Computed values

At the LDA level, Tl3AsSeS2 (Cm, monoclinic) (remark: doubtful: it includes the strain energy of another functional's geometry) shows an enthalpy of mixing ΔH_mix from the R3m end members Tl3AsSe3 and Tl3AsS3 of 0.770 meV/atom.